DFT results

| compound | space group | theory | remark | DOS within ~0.2 eV of E_F [states/eV per atom] |
|---|---|---|---|---|
| ordered Si0.5Ge0.5 | Iba2, No. 45 | rev-vdW-DF2 | doubtful | 0.127 |